Calculated properties

(001)-oriented cubic zirconium(III) nitride surface, d_slab = 4.6 Å; rev-vdW-DF2; surface energy: 1.76 J m-2
(100)-oriented Zr₄AgCu surface (C2/m), d_slab = 5.7 Å; r²SCAN (remark: doubtful: it includes the strain energy of another functional's geometry); surface energy: 2.32 J m-2